DFT results

We ran r2SCAN+rVV10 on Ba₃CaS₄ [Cmmm, #65] and found that its density is 3.98 g cm⁻³, its E_compound − E_competing phases is 57 meV/atom and its cohesive energy per atom is 5.04 eV atom⁻¹.
When Gd₃BiO₆ [P3̄m1, #164] is calculated with DFT (r2SCAN), the density is 8.90 g cm⁻³, the E_compound − E_competing phases is 71 meV/atom and the cohesive energy per atom is 6.20 eV atom⁻¹.